DFT results

La2Hf2O7 (P21)
functional: r²SCAN
lowest q = 0 optical phonon frequency ν_opt (minus sign if imaginary): 39.54 1/cm
direction-averaged optical dielectric constant: 4.325
polarization-averaged long-wavelength refractive index: 2.080

EuPd3B (Pm-3m)
functional: PBEsol
magnetization M: 1.34 μ_B/atom